{"compound": "amorphous SiO2 with 4.1 OH per nm²", "system": "MoCl5 adsorbed on a full inhibitor layer of phenylphosphonic acid (bound by PhPO3H2 + OH* → PC6H6O3* + H2O; 3.4 per nm²), 1.45 nm² cell", "method": "HSE06-D3(BJ)//r²SCAN+rVV10", "remark": "not checked against measurements; one patch of a glass that a learned potential made; the slab has a lower form", "energy change on adsorption of the intact molecule (negative if bound) [eV]": -0.76}